| Formula | Symmetry | System | Method | Remark | Energy relative to the ferromagnetic start [meV per Cr atom] |
|---|---|---|---|---|---|
| CrZn3Se4 | #215 | (110)-layered antiferromagnetic order | DFT-r2SCAN | doubtful: it includes the strain energy of another functional's geometry | 49.94 |
| CrIBr2 | #5 | spin polarization neglected | HSE12 | doubtful: it includes the strain energy of another functional's geometry | 3575 |
| CrHfF6 | I4/mmm | spins alternating (001) planes | HSEsol | doubtful: it includes the strain energy of another functional's geometry | -4.82 |
| PdCrSe4 | #10 | (100)-layered antiferromagnetic order | r²SCAN+rVV10 | doubtful: it includes the strain energy of another functional's geometry | 14.33 |
| CsRbMgCrH6 | #156 | spin polarization neglected | r²SCAN+rVV10 | - | 1511 |
| Cr2Pd3Pt3 | #69 | (010)-layered antiferromagnetic order | DFT-r2SCAN | doubtful: it includes the strain energy of another functional's geometry | 37.31 |